formula	symmetry	system	functional	remark	E_f [eV]
yttrium germanide (Y5Ge3)	Fmmm	neutral interstitial carbon, 32-atom cell, Y-rich	DFT-HSE06	doubtful: it includes the strain energy of another functional's geometry	0.48
Ru-Rh-Al compound RuRhAl2	Fm-3m	neutral antisite aluminum on the rhodium sublattice, 32-atom cell, from the pure elements	LAK	doubtful: it includes the strain energy of another functional's geometry	1.46
Pt-Au-Cu compound PtAu2Cu4	I4/mmm	neutral copper self-interstitial, 28-atom cell, from the pure elements	DFT-PBEsol	-	-0.58
hafnium iridium germanide (HfIrGe)	P63mc	neutral antisite hafnium on the germanium sublattice, 36-atom cell, from the pure elements	r2SCAN+SOC	doubtful: it includes the strain energy of another functional's geometry	0.77
hafnium zirconium platinum selenide (HfZrPtSe6)	P3m1	neutral antisite platinum on the hafnium sublattice, 36-atom cell, from the pure elements	optB88-vdW	doubtful: it includes the strain energy of another functional's geometry	3.93
La-Rh-In compound LaRh6In5	Cmmm	neutral indium vacancy (site 3 of 3), 36-atom cell, from the pure elements	DFT-r2SCAN	-	2.47
As2Ga3In3Sb4	P3m1	neutral antisite arsenic on the gallium sublattice (site 1 of 3), 36-atom cell, from the pure elements	DFT-r2SCAN	-	1.63
Nb-W-Cr-Mn compound NbWCrMn	F-43m	neutral tungsten vacancy, 32-atom cell, from the pure elements	MACE-MPA-0 (machine-learned potential)	-	3.19
Ge7Si	Pm	neutral silicon vacancy, 32-atom cell, Si-rich	PET-OMat-S (machine-learned potential)	-	2.40
pentacopper silicide (Cu5Si)	Cm	neutral antisite silicon on the copper sublattice (site 3 of 5), 36-atom cell, Cu-rich	DFT-PBEsol	-	0.33
Sr4N2BrI	R-3m	neutral Sr vacancy (site 2 of 2), 32-atom cell, from the pure elements	DFT-HSE06	doubtful: it includes the strain energy of another functional's geometry	4.28
Nb-Mn-Rh compound Nb6MnRh	Pm-3	neutral rhodium vacancy, 32-atom cell, from the pure elements	DFT-PBEsol	-	4.73
holmium copper silicide (HoCu2Si2)	I4/mmm	neutral holmium vacancy, 25-atom cell, from the pure elements	MS-B86bl	doubtful: it includes the strain energy of another functional's geometry	3.73
AsHfPZr	P-6m2	neutral antisite hafnium on the zirconium sublattice, 32-atom cell, from the pure elements	DFT-PBEsol	-	0.29
Mn-Co-In compound MnCo4In	F-43m	neutral antisite cobalt on the manganese sublattice, 24-atom cell, from the pure elements	DFT-PBEsol	-	0.53
beryllium cadmium mercury telluride (BeCdHgTe3)	Cm	neutral interstitial hydrogen, 36-atom cell, from the pure elements	r2SCAN+SOC	doubtful: it includes the strain energy of another functional's geometry	1.76